DFT results

1. Ca4Mg2As2BiSb (Cm): SevenNet-0 (machine-learned potential) V/N 29 Å^3/atom
2. PtCuO2 (R-3m): PBEsol V/N 11 Å^3/atom
3. Zr2InN (P63/mmc), -1.6% biaxial strain in the (0001) plane: HSE06 V/N 17 Å^3/atom
4. PoBiBr (P3m1): r2SCAN+D3(BJ) V/N 36 Å^3/atom
5. Hg3WN4 (I-42m), +1% uniaxial strain along [001]: MACE-MPA-0 (machine-learned potential) V/N 17 Å^3/atom
6. Mn2InAl (P4/mmm): r2SCAN (remark: doubtful) V/N 16 Å^3/atom
7. Yb3PbC (Pm-3m): r2SCAN (remark: doubtful: two programs disagree under PBEsol) V/N 24 Å^3/atom
8. TiRh4Zn2Ge (P4/mmm), -1% isotropic strain within the (001) plane: r2SCAN V/N 14 Å^3/atom